Simulation summary

At the r2SCAN meta-GGA level, the Ni-Pt-Au compound Ni₃Pt₂Au [P4/mmm, tetragonal] shows a mass density of 15.7 g/cm3.

According to r2SCAN+rVV10, lanthanum gallium nitride (La₃GaN) [Imma, orthorhombic] has an electric field gradient Vzz at Ga of 0.22 ×10²¹ V/m², an asymmetry parameter of the electric field gradient at Ga of 0.86, a modulus of the gallium nuclear quadrupole coupling e²Qq/h of 0.914 MHz, a Ga NQR frequency ν_NQR (highest line) of 0.510 MHz, an electric field gradient Vzz at N of -0.09 ×10²¹ V/m² and an asymmetry parameter of the electric field gradient at N of 0.04.

According to r2SCAN+U, rubidium zinc manganese fluoride (Rb₃Zn₂MnF₉) [P-3m1, trigonal] has a mh (∥ ab) of 2.2 m₀ and a c-axis hole mass mh,c of 3.7 m₀.

At the r2SCAN meta-GGA level, the Y-Pd-Ga compound Y₂PdGa [P2₁/m, monoclinic] shows a reflectivity (450 nm) of 41 %, a reflectivity (550 nm) of 53 %, a reflectivity (633 nm) of 59 % and a reflectivity (650 nm) of 60 %.

According to r2SCAN meta-GGA, sodium strontium gallium phosphide (NaSr₂GaP₃) [C2/m, monoclinic] has a VB1–VB2 splitting of 0.19 eV.

At the r2SCAN meta-GGA level, strontium silver aluminum silicide (SrAgAl₂Si) [Imm2, orthorhombic] shows a density of states at the Fermi energy of 0.22 per eV per atom.

At the r2SCAN meta-GGA level, the Y-Pt-Ga compound Y₂Pt₅Ga₄ [Fmmm, orthorhombic] shows a nearest-neighbour Pt–Ga distance of 2.47 angstrom and a nearest-neighbour Y–Ga distance of 3.15 angstrom.

At the r2SCAN meta-GGA level, barium chromium sulfide (BaCr₂S₄) [Pmmn, orthorhombic] shows an elastic stiffness constant C44 of 23.8 GPa, an elastic stiffness constant C55 of 40.4 GPa and an elastic stiffness constant C66 of 15.8 GPa.

According to r2SCAN meta-GGA, nickel phosphide (Ni₅P₂) [P6₃cm, hexagonal] has an intraband plasma frequency of 1.53 eV, an rms Fermi velocity ⟨v_F²⟩^(1/2) of 1.53 ×10⁵ m/s, a bulk resistivity × electron mean free path of 36.7 ×10⁻¹⁶ Ω m², a lowest Drude plasma frequency of 1.44 eV, a largest principal plasma frequency of 1.68 eV and a ρλ product along the best axis of 30.6 ×10⁻¹⁶ Ω m².

At the r2SCAN+U+rVV10 level, palladium chromium bromide (PdCrBr₆) [C2/m, monoclinic] shows a m*_DOS (electrons) of 8.1 m₀, an effective conduction band density of states (300 K) of 5.7e+20 per cm³, a separation between the lowest conduction band and the next one of the same spin of 0.71 eV, a hole effective mass mh* of 1.5 m₀, a mdh* of 3.8 m₀ and an effective valence band density of states (300 K) of 1.8e+20 per cm³.

According to r2SCAN meta-GGA, the V-Pd-Au compound VPd₆Au [P4/mmm, tetragonal] (remark: metallic, and in good metals electrons carry most of the heat) has a B/G of 3.24, a P-wave velocity VP of 4.57 km/s, a sound velocity vT (shear mode) of 2.14 km/s, a mean sound velocity vm of 2.41 km/s, a Debye characteristic temperature of 291 K and a κL,min of 0.81 W/(m K).

At the r2SCAN meta-GGA level, Hf₄SbAsP₂ [P-6m2, hexagonal] shows a computed band gap of 0.0 eV.

According to r2SCAN+SOC, C₁₀H₁₈N₂O₆Zn₂ [P2₁/c, monoclinic] has a r2SCAN Eg w/ SOC of 5.13 eV.

According to r2SCAN+rVV10, sodium europium selenide (NaEu₂Se₃) [Immm, orthorhombic] has a reflectivity (450 nm) of 20 %, a reflectivity (550 nm) of 19 %, a reflectivity (633 nm) of 19 % and a reflectivity (650 nm) of 19 %.

According to r2SCAN meta-GGA, the Cs-Rb-Mg-Sn compound CsRb₃Mg₂Sn₂ [Pm, monoclinic] has a per-atom electron population of the occupied Sn(5p) states of 4.1 and a tin 5p band centre (filled states only, valence band top at zero) of -0.75 eV.

At the r2SCAN meta-GGA level, Cs4AgCd3F12 [I4/mmm] shows a cell volume per atom of 18 Å3/atom.

At the r2SCAN shifted to the HSE06 gap level, Fr2Zn3F8 [C2/m] shows a n(0) of 1.51, an electronic contribution to the dielectric constant of 2.27, a real part of the complex refractive index at 589 nm of 1.52, a long-wavelength refractive-index anisotropy of 0.017, a double refraction for 589 nm light of 0.017 and an Abbe number (νd) of 81.

At the r2SCAN meta-GGA level, the Co-Pd compound Co₂Pd [Pnma, orthorhombic] shows a shear modulus G of 58.6 GPa, a Young's modulus E of 160 GPa, a Poisson's ratio of 0.36, a mass density of 10.1 g/cm3, a bulk modulus −V(∂P/∂V) of 192 GPa and a universal anisotropy index A^U of 0.59.

According to r2SCAN+U, BaNdMn2O6 [P4/mmm] has an average Ba Bader charge of 1.57 e, an average Nd Bader charge of 2.25 e, an average Mn Bader charge of 1.90 e and an average O Bader charge of -1.27 e.

At the r2SCAN meta-GGA level, the Tb-Cu-In compound TbCu₄In [F-43m, cubic] shows a per-atom electron population of the occupied Tb(5d) states of 2.5, an occupied Tb 5d band center relative to the Fermi level of -3.11 eV, a per-atom electron population of the occupied Cu(3d) states of 9.7, an occupied Cu 3d band center relative to the Fermi level of -3.19 eV, a per-atom electron population of the occupied In(5s) states of 1.2 and an occupied In 5s band center relative to the Fermi level of -6.26 eV.

According to r2SCAN meta-GGA, the Sc-Fe-Al compound ScFe₂Al₁₀ [Cmcm, orthorhombic] has a magnetic moment of 0.0 μ_B/atom.

According to r2SCAN meta-GGA, MoPd6Au [P4/mmm] has an average Bader volume per Mo atom of 13.2 Å^3, an average Bader volume per Pd atom of 15.1 Å^3 and an average Bader volume per Au atom of 17.7 Å^3.

At the r2SCAN shifted to the HSE06 gap level, CaTiO3 [P21/c] shows a photon energy at which the direct absorption coefficient reaches 1 μm⁻¹ of 5.41 eV, a computed onset energy in excess of the band gap Eg of 0.11 eV, a photon energy at which the direct absorption coefficient reaches 10 μm⁻¹ of 5.64 eV, a linear absorption coefficient (direct transitions, 589 nm) of 0.00 per μm and a η_max of an ideal 0.5 μm thick solar cell (direct transitions only) of 0.0 %.

According to r2SCAN+SOC, K2C3O3N3H [Cmcm] has a valence-band spin splitting of 0.00 meV, a valence-band spin-splitting coefficient α of 0.00 eV Å, a spin-orbit-induced spin splitting in the conduction band of 0.00 meV and a conduction-band spin-splitting coefficient α of 0.00 eV Å.